Simulation summary

HISS gives interstitial F next to interstitial H in monoclinic HfO2 [P21/c] (net spin 1 μB at charge -1 and 0 μB at charge -2, in a metastable form at charge -1) (remark: one charge is never the lowest (negative U); the pair isn't bound at some charges; this method missed its lab check) a transition level above valence band (-1/-2) of 3.36 eV and a transition level below conduction band (-1/-2) of 3.21 eV. r2SCAN with HSE06 band edges gives interstitial Ru in anatase TiO2 [I41/amd] (remark: a lower state may be missing; less sure for a partly filled d or f shell; an unsure finite-size correction; the host's gap is unsure; the guest may have taken a host atom's site) a transition level above valence band (+6/+5) of 0.86 eV, a transition level below conduction band (+6/+5) of 2.77 eV, a transition level above valence band (+5/+4) of 1.68 eV, a transition level below conduction band (+5/+4) of 1.96 eV, a transition level above valence band (+4/+3) of 1.97 eV and a transition level below conduction band (+4/+3) of 1.66 eV. hybrid DFT (HSE06) gives amorphous indium gallium oxide (3:1 In:Ga) with one O replaced by N (O site originally coordinated by two Ga at 1.89 and 1.98 Å and two In at 2.15 and 2.45 Å) (remark: a learned potential made the glass; not checked against measurements, and a related check on crystals missed; one site in one model) a transition level above valence band (+1/-1) of 1.95 eV. r2SCAN with HSE06 band edges gives a P interstitial defect in α-aluminium oxide (remark: a lower state may be missing; not converged with the cell's size; an unsure finite-size correction; the host's gap may be too narrow) a transition level above valence band (+5/+4) of 1.44 eV, a transition level below conduction band (+5/+4) of 6.67 eV, a transition level above valence band (+4/+3) of 2.28 eV, a transition level below conduction band (+4/+3) of 5.83 eV, a transition level above valence band (+3/+1) of 4.75 eV and a transition level below conduction band (+3/+1) of 3.36 eV. dielectric-dependent range-separated hybrid r2SCAN gives platinum atom replacing tellurium in a free-standing 2H-MoTe$_2$ monolayer (remark: the defect holds the carrier little better than the perfect sheet does; such values missed their lab check) a transition level above valence band (-1/-2) of 2.09 eV, a transition level below conduction band (-1/-2) of -0.19 eV and a transition level relative to the vacuum level (-1/-2) of -3.31 eV. r2SCAN+rVV10 with HSE06 band edges gives P replacing S in 1T-hafnium(IV) sulfide (remark: this method missed its lab check) a transition level above valence band (0/-1) of 0.58 eV and a transition level below conduction band (0/-1) of 1.27 eV. hybrid DFT (HSE06) predicts that Re on Zr's site in ZrO2 [P42/nmc] (remark: spin-orbit coupling matters here, and is left out; less sure for a partly filled d or f shell; the host's gap may be too narrow) has a transition level above valence band (0/-1) of 4.48 eV and a transition level below conduction band (0/-1) of 1.26 eV. hybrid DFT (HSE06) predicts that Pd replacing W in 2H-tungsten(IV) sulfide (remark: less sure for a partly filled d or f shell; a charge may not be stable) has a transition level above valence band (-1/-2) of 1.43 eV and a transition level below conduction band (-1/-2) of 0.16 eV.